the reaction HCO* → CO* + H* on Al-terminated γ-TiAl(110) was studied in optB88-vdW//rev-vdW-DF2 (remark: the same calculation in rev-vdW-DF2 missed its lab check), where its forward barrier E_a,fwd, referenced to the adsorbed reactant equals 0.65 eV.
the reaction cyclo[C(CHC)CCHCHCH]* → CCHCHCHCCHC* on Rh(211) was studied in r²SCAN+rVV10//rev-vdW-DF2 (remark: the same calculation in rev-vdW-DF2 missed its lab check; the slab's lower magnetic state isn't used), where its forward barrier E_a,fwd, referenced to the adsorbed reactant equals 1.06 eV.
Within RPBE//rev-vdW-DF2, the decomposition of CHOH* to CH* + OH* on the Si-terminated (101̄1) facet of hexagonal-phase MoSi₂ is found to have a forward barrier E_a,fwd, referenced to the adsorbed reactant of 0.59 eV.
N₂H₄* → 2 NH₂* on O-precovered Mo(110) (8.0 O/nm²) (surface cell area 1.12 nm²) was studied in RPBE//rev-vdW-DF2, where its forward barrier E_a,fwd, referenced to the adsorbed reactant equals 0.58 eV, its activation barrier for the back reaction starting from separately adsorbed products equals 2.59 eV and its TS energy shift, covered minus clean surface, gas-referenced equals 0.44 eV.